Computed values

Crystal  Symmetry  Case  Method  Remark  Result
nickel disilicide  Fm-3m  vacancy-assisted Bi migration, on the Si sublattice, in a pair with one Si vacancy  optB86b-vdW on r2SCAN geometries  not checked against measurements; an upper bound; activation energies built on it missed their lab check  migration barrier in all three dimensions 1.43 eV; E_saddle,max (solute hops) − E_min (solute–vacancy pair) 0.47 eV
TaN  P-62m  Co migration by the interstitial mechanism  r²SCAN  not checked against measurements  energy barrier for migration parallel to [001] 1.85 eV; migration barrier in all three dimensions 2.98 eV